Q: What does transition-state theory on rev-vdW-DF2//r2SCAN+rVV10 give for WF6 adsorbed on a full inhibitor layer of aniline (bound by aniline → C6H6N* + ½ H2; 2.7 per nm²), less one molecule per cell, on W (110), bare (1.48 nm² surface unit cell, gas-phase pressure of 10 Pa) (remark: not checked against measurements; with estimated vibrations)?
A: The log10 of the equilibrium fractional coverage of the molecular (non-dissociated) precursor state at 400 °C, ignoring its reactions is 0.0.

Task: estimate the transition-state theory on rev-vdW-DF2//r2SCAN+rVV10 result for tetrakis(dimethylamido)hafnium adsorbed on a full inhibitor layer of CF3C2H4SH (bound by CF3C2H4SH + OH* → C3H4SF3* + H2O; 3.3 per nm²) on amorphous HfO2 with 6.7 OH per nm² (1.19 nm² cell, gas at 10 Pa) (remark: not checked against measurements; one patch of a glass that a learned potential made; with estimated vibrations).
Answer: log10 of the equilibrium fractional coverage of the molecular (non-dissociated) precursor state at 250 °C, ignoring its reactions -9.4

Q: What does transition-state theory on optB88-vdW//r2SCAN+rVV10 give for bis(acetylacetonato)dioxomolybdenum adsorbed on a full inhibitor layer of butanethiol (bound by BuSH → C4H9S* + ½ H2; 5.6 per nm²), less one molecule per cell, on clean TiN (100) facet (1.78 nm² surface unit cell, gas-phase pressure of 10 Pa) (remark: not checked against measurements; its electronic state is in doubt; the reference layer relaxed to a lower form; with estimated vibrations)?
A: The log10 of the equilibrium fractional coverage of the molecular (non-dissociated) precursor state at 250 °C, ignoring its reactions is -7.3.

Task: estimate the transition-state theory on optB88-vdW//r2SCAN+rVV10 result for (1-ethyl-1,4-cyclohexadiene)(ethylbenzene)ruthenium adsorbed on amorphous SiO2 surface with 4.1 F atoms per nm² (1.45 nm² surface unit cell, gas-phase pressure of 10 Pa) (remark: not checked against measurements; crowded by its periodic images; one patch of a glass that a learned potential made; the slab has a lower form).
Answer: log10 of the equilibrium fractional coverage of the molecular (non-dissociated) precursor state at 250 °C, ignoring its reactions -4.1